Simulation summary

Task: estimate the HSE result for Li4VO4F (Cc) (remark: or more).
Answer: electron mass in HSE06, in the heaviest direction 50 mₑ